Calculations on rhombohedral RbPrS2 (R-3m) with r²SCAN+rVV10 yield a distance to the next valence band of 0.00 eV.
With r²SCAN+rVV10, we obtain for CdBiSb (C2) a mean Bader charge (Cd) of 0.17 e, a mean Bader charge (Bi) of 0.01 e and a mean Bader charge (Sb) of -0.18 e.
With r²SCAN+rVV10, we obtain for triclinic C9H10Br3NO (P-1) a distance to the next valence band of 0.13 eV.
With r²SCAN, we obtain for Mg4RhCu3 (P4/mmm) a nearest neighbours (Mg–Cu) of 2.68 Å and a nearest neighbours (Mg–Rh) of 2.68 Å.
Calculations on Cu2InTeS2 (Cc) with r²SCAN yield an electrons per atom (filled shells, Cu 3d) of 9.7, a band centre from the Fermi level (filled shells, Cu 3d) of -2.29 eV, an electrons per atom (filled shells, In 5s) of 1.0, a band centre from the Fermi level (filled shells, In 5s) of -6.53 eV, an electrons per atom (filled shells, In 5p) of 1.6 and an electrons per atom (filled shells, Te 5s) of 1.8.
Calculations on LiLu(CO3)2 (R-3) with HSE yield a theoretical band gap of 6.57 eV.
With r²SCAN+rVV10, we obtain for tetragonal La5RhSe4 (I4/mmm) an absorption of a small sphere in water (400 to 700 nm) of 19 μm²/μm³ and an absorption of a small sphere in water (700 to 1350 nm) of 16 μm²/μm³.
With r²SCAN, we obtain for rhombohedral Ba3Sr2In2 (R-3m) a plasma frequency of 1.75 eV, a rms Fermi velocity of 2.64 ×10⁵ m/s, a resistivity times mean free path of 44.4 ×10⁻¹⁶ Ω m², a lowest plasma frequency of 1.61 eV, a highest plasma frequency of 2.00 eV and a resistivity times mean free path along best axis of 34.3 ×10⁻¹⁶ Ω m².
Calculations on Ca3ZnIn (Cmcm) with r²SCAN yield an interband ε2 (0.5 eV) of 69, an interband ε2 (0.75 eV) of 44, an interband ε2 (1 eV) of 30, an interband ε2 (1.25 eV) of 23, an interband ε2 (1.5 eV) of 15 and an interband ε2 (2 eV) of 6.3.
Calculations on ZrTaPd14 (P4/mmm) with r²SCAN yield a plasma frequency of 3.97 eV, a rms Fermi velocity of 3.36 ×10⁵ m/s, a resistivity times mean free path of 13.0 ×10⁻¹⁶ Ω m², a lowest plasma frequency of 3.42 eV, a highest plasma frequency of 4.21 eV and a resistivity times mean free path along best axis of 12.2 ×10⁻¹⁶ Ω m².
With r²SCAN, we obtain for tetragonal BaPtZn2Ge (I4mm) a theoretical band gap of 0.00 eV.
Calculations on monoclinic Na3TiV2O6 (C2/m) with r²SCAN+U yield a field gradient Vzz (Ti) of 2.31 ×10²¹ V/m², a field gradient's asymmetry (Ti) of 0.30, a quadrupole coupling size (Ti) of 13.8 MHz, a highest NQR line (Ti) of 2.93 MHz, a field gradient Vzz (V) of -4.17 ×10²¹ V/m² and a field gradient's asymmetry (V) of 0.03.
Calculations on hexagonal Na3Ba3Bi2As (P-62m) with r²SCAN+rVV10 yield an energy above hull of 21 meV/atom, a cohesive energy of 3.01 eV/atom, a density of 5.20 g/cm³ and a formation energy with spin-orbit coupling of -0.977 eV/atom.
Calculations on orthorhombic LiCuFeO4 (Imma) with HSE yield a theoretical least direct gap of 2.47 eV.
Calculations on orthorhombic Ti6IrAl (Amm2) with r²SCAN yield a theoretical band gap of 0.00 eV.
With r²SCAN+rVV10, we obtain for Cs4U3NpS12 (Im-3m) a mean Bader charge (Cs) of 0.81 e, a mean Bader charge (U) of 2.18 e, a mean Bader charge (Np) of 2.04 e and a mean Bader charge (S) of -0.99 e.
With r²SCAN+rVV10, we obtain for monoclinic Y6InAs2Te3 (C2/m) a colour CIELAB (L*) of 60, a colour CIELAB (a*) of 2, a colour CIELAB (b*) of -4 and a colour CIELAB (C*) of 4.
With r²SCAN, we obtain for rhombohedral Sr2RhPdAl6 (R-3m) a shear modulus of 46.2 GPa, a Young's modulus of 116 GPa, a Poisson ratio of 0.25, a density of 4.21 g/cm³, a hydrostatic bulk modulus of 78.5 GPa and a universal anisotropy index of 0.40.
Calculations on MgAg (Pnma) with r²SCAN yield an electrons per atom (filled shells, Ag 4d) of 9.9 and a band centre from the Fermi level (filled shells, Ag 4d) of -5.32 eV.
Calculations on rhombohedral BaRh12Si6 (R-3m) with r²SCAN yield a states at the Fermi level per eV per atom of its element (Ba 5d) of 0.19, a states at the Fermi level per eV per atom of its element (Rh 4d) of 0.67 and a states at the Fermi level per eV per atom of its element (Si 3p) of 0.099.
Calculations on tetragonal WMn3Pt12 (P4/mmm) with r²SCAN + spin-orbit coupling yield a magnetic anisotropy constant of -1.30 MJ/m³, a magnetic anisotropy energy of -0.65 meV per magnetic atom and a spin magnetisation of 0.69 T.
Calculations on monoclinic Ba2CdPuO6 (P21/c) with r²SCAN+U yield an electrons per atom (filled shells, Pu 5f) of 4.7, a band centre from the valence band top (filled shells, Pu 5f) of -2.06 eV, an electrons per atom (filled shells, O 2p) of 4.9 and a band centre from the valence band top (filled shells, O 2p) of -2.44 eV.
Calculations on hexagonal HfVInC (P63mc) with r²SCAN yield a states at Fermi level with spin-orbit coupling of 0.42 per eV per atom.
Calculations on orthorhombic ScZr2NiIr2Al3 (Amm2) with r²SCAN yield an interband ε2 (3 eV) of 16 and an interband ε2 (5 eV) of 9.5.